Si substituting for Al (site 2 of 3) in GaAl5Sb6 (space group Pmm2) (1 in 10) was studied in r2SCAN, where its reflectance at 589 nm equals 38.08 %, its refractive index at 589 nm equals 4.157, its extinction coefficient at 589 nm equals 0.512, its refractive index at 193 nm equals 0.758 and its extinction coefficient at 193 nm equals 2.286. orthorhombic ordered ZrPtSi0.5Ge0.5 (space group Pmn2_1, no. 31) was studied in r2SCAN, where its density equals 11.12 g/cm³, its mean distance to the nearest neighbour equals 2.600 Å, its lattice constant a equals 3.947 Å, its lattice constant b equals 6.677 Å, its lattice constant c equals 7.628 Å and its mean distance from Si to its 9 nearest neighbours equals 2.673 Å. Within HSE06, the (110) face of cubic NiFr2Cl6 (space group Fm-3m, no. 225) (3.6 Å slab) is found to have a surface energy of 0.12 J/m2. Within HSE06+D3(BJ), a neutral O interstitial in Ga2AlTe3 (space group C2/m) (36-atom cell, from the pure elements) (remark: doubtful: it includes the strain energy of another functional's geometry) is found to have a formation energy of -3.45 eV. Within HSE06+D3, a two-dimensional crystal of rhombohedral InTe (space group R-3m, no. 166) (2-layer stack) is found to have a mean distance to the nearest neighbour of 2.814 Å, a height between the outermost atoms of 14.55 Å and a mean spacing of the layers of 9.046 Å. Within rev-vdW-DF2, the (100) face of tetragonal MoNb5Ti2 (space group I4/mmm, no. 139) (9.1 Å slab) (remark: doubtful: it includes the strain energy of another functional's geometry) is found to have a surface energy of 2.29 J/m2. Within r2SCAN, the (101) face of tetragonal MoNb4Ge3 (space group I4/mcm, no. 140) (6.8 Å slab) is found to have a density of states within about 0.2 eV of the Fermi level of 0.604 states/eV per atom. A neutral Si vacancy (site 5 of 5) in Sn2Si5CGe6 (space group P1) (28-atom cell, from the pure elements) was studied in PBEsol, where its formation energy equals 0.81 eV. Within PBEsol, LaSeO3F (space group P21/m) is found to have a computed smallest direct gap of 4.234 eV. The (110) surface of La5AgZn4 (space group P4/mmm) (10.5 Å film) was studied in r2SCAN (remark: doubtful: the cells may differ in a second way, such as a distortion that only some of them made, so their differences needn't come from the stated change), where its density of states within about 0.2 eV of the Fermi level equals 0.880 states/eV per atom. Within LDA, Hg substituting for Zn (site 2 of 5) in Cd2Zn5Te7 (space group P1) (1 in 10) (remark: doubtful: it includes the strain energy of another functional's geometry) is found to have a substitution energy of 0.61 eV. Within r2SCAN, neutral Ti on the Al site (Ti_Al) (5-fold site) in monoclinic Al2Cu3CoTi2 (space group Pm, no. 6) (supercell size: 32 atoms) (remark: doubtful: a label or description may not fit the structure that was computed) is found to have a mean outward shift of the defect site's first shell of neighbours of 0.022 Å. Within vdW-DF-cx, monoclinic HfSSe (space group C2/m, no. 12) is found to have a computed band gap of 0.63 eV. Within PBEsol, the (100) face of monoclinic Ti6CN3 (space group P2_1/m, no. 11) (8.0 Å slab) is found to have a work function of 3.28 eV. The (100) face of tetragonal Zn2MgTe3 (space group I-4m2, no. 119) (10.9 Å slab) was studied in LDA (remark: doubtful: it includes the strain energy of another functional's geometry), where its surface energy equals 0.47 J/m2. Within r2SCAN+rVV10, the (100) surface of AgIn8 (space group I4/mmm) (9.8 Å film) is found to have a computed band gap of 0.00 eV. Si on the B site (Si_B) in trigonal In2BNP2 (space group P3m1, no. 156) (1 of 4 replaced) was studied in LDA (remark: doubtful: it includes the strain energy of another functional's geometry), where its substitution energy equals -0.33 eV. A neutral vacancy on the S sublattice (V_S) (site 4 of 8) in monoclinic Sn3HfS8 (space group Pm, no. 6) (supercell size: 24 atoms) was studied in PBE0-1/3, where its computed widest gap near the Fermi level equals 1.284 eV and its computed gap between filled and empty levels equals 1.284 eV. Within PBEsol, neutral Al on the In site (Al_In) in orthorhombic Al5In2Sb7 (space group Imm2, no. 44) (28-atom host supercell, chemical potentials taken from the elemental phases) is found to have a formation energy of -0.11 eV. PtPd2Ge4 (space group R-3m) was studied in optB88-vdW, where its density of states within about 0.2 eV of the Fermi level equals 0.360 states/eV per atom. Within r2SCAN, CeNi2As2 (space group P4/nmm) is found to have a formation energy of -0.88 eV/atom. Within MACE-MPA-0 (machine-learned potential), the (001) face of monoclinic Ta3Sc2C4 (space group C2/m, no. 12) (13.7 Å slab) is found to have a surface energy of 1.59 J/m2. Within LDA, the (110) face of tetragonal SnIn (space group I4_1/amd, no. 141) (6.9 Å slab) is found to have a work function of 4.24 eV. Within r2SCAN+SOC, orthorhombic PdK2S2 (space group Cmc2_1, no. 36) is found to have a mean electron effective mass of 0.79 m_e. A two-dimensional crystal of monoclinic Ta7Se12 (space group C2/m, no. 12) (layer number N = 1) was studied in r2SCAN, where its density of states within about 0.2 eV of the Fermi level equals 0.444 states/eV per atom. A (100)-cut slab of GaIr2CaSi (approximately 8 Å thick, indexed in the ordered unit cell, with Eu on the outermost Ca sites) was studied in PBEsol, where its work function equals 4.15 eV. Y2PdSe (space group R-3m) was studied in SevenNet-l3i5 (machine-learned potential) (remark: without LO-TO splitting), where its highest zone-center phonon frequency equals 150 cm-1. Within SevenNet-l3i5 (machine-learned potential), the (100) face of tetragonal GaLaSrO4 (space group I4mm, no. 107) (9.6 Å slab) is found to have a surface energy of 0.93 J/m2. tetragonal ordered Ta0.5Nb0.5W0.5Mo0.5 (space group P4mm, no. 99) was studied in HSE06 (remark: doubtful: it includes the strain energy of another functional's geometry), where its formation energy equals -0.12 eV/atom. Ge2SnF8 (space group C2/m) was studied in r2SCAN+rVV10, where its mean distance from F to its nearest neighbour equals 1.956 Å. Within HSE06, Pb on the Ag site (Pb_Ag) (next to 3 Te) in hexagonal ordered RbAgSe0.5Te0.5 (space group P-6m2, no. 187) (1 of 8 replaced) (remark: doubtful: it includes the strain energy of another functional's geometry) is found to have a substitution energy of 1.68 eV. Within MS2, orthorhombic Y3PSb2 (space group Fmmm, no. 69) is found to have a computed band gap of 0.00 eV.